Simulation summary

silver tin selenide (AgSnSe2) (I41/amd) by r²SCAN+rVV10 => total magnetic moment per atom 0.00 Bohr magnetons per atom
Sc-Ni-Al compound Sc12Ni5Al (Immm) by r2SCAN => K0 80 GPa
CsHgTl4 (P-6m2) by r2SCAN => mass density 9.08 g cm⁻³, signed distance to the hull of all other phases (positive above) 58 meV atom⁻¹, atomisation energy per atom 1.65 eV per atom, Fermi-level density of states 0.47 per eV per atom
Sr2Sc2O5 (Pbam) by a fit to the RPA's screening (on r²SCAN's bands) => inverse screening length μ 1.40 Å⁻¹